Computed values

1. Ti2Ta2Ru3Cu (R3m): DFT-r2SCAN average DOS within approximately ±0.4 eV of the Fermi level 0.636 states/eV per atom
2. Cu₂F₈La (I422), neutral copper vacancy defect (v_Cu), simulation box of 33 atoms: DFT (LDA) average DOS within approximately ±0.4 eV of the Fermi level 0.444 states/eV per atom, total spin magnetic moment of the cell 0.000 μB, largest single-site spin moment (m_max) 0.000 μB
3. CSi₇ (Pm), magnesium incorporated on the silicon sublattice (Mg_Si) (site 2 of 7), 1 of 28 replaced: GFN1-xTB (tight binding) average DOS within approximately ±0.4 eV of the Fermi level 0.189 states/eV per atom
4. D022 VAl3 (I4/mmm): optB88-vdW average DOS within approximately ±0.4 eV of the Fermi level 0.288 states/eV per atom
5. Al₂CuY (C2/m), tantalum incorporated on the yttrium sublattice (Ta_Y) (20-fold site), 1 of 9 replaced: DFT-HSE06 average DOS within approximately ±0.4 eV of the Fermi level 0.386 states/eV per atom
6. Ti6FeIn2 (P-62m), W substituting for Ti (13-fold site), 1 in 18: WC average DOS within approximately ±0.4 eV of the Fermi level 1.177 states/eV per atom
7. AuSnZr₆ (Pm3̄), bismuth incorporated on the tin sublattice (Bi_Sn), 1 of 4 replaced: r2SCAN+SOC average DOS within approximately ±0.4 eV of the Fermi level 0.789 states/eV per atom
8. Mg3In2Sn3 (P-1), Ga substituting for In, 1 in 8: DFT-PBEsol average DOS within approximately ±0.4 eV of the Fermi level 0.411 states/eV per atom
9. MoS₈TiW₂ (Pmm2), phosphorus incorporated on the sulfur sublattice (P_S) (next to 2 Mo and 1 W), 1 of 32 replaced: DFT-PBEsol average DOS within approximately ±0.4 eV of the Fermi level 0.347 states/eV per atom
10. Pt₁₇Si₉Zn (Cm): DFT-PBEsol average DOS within approximately ±0.4 eV of the Fermi level 0.138 states/eV per atom
11. C₆Hf₂Ta₃V (P3m1): DFT-r2SCAN average DOS within approximately ±0.4 eV of the Fermi level 0.288 states/eV per atom
12. Pd₅SiY (P4/mmm), neutral palladium vacancy defect (v_Pd) (11-fold site), simulation box of 28 atoms: DFT-HSE06 average DOS within approximately ±0.4 eV of the Fermi level 0.147 states/eV per atom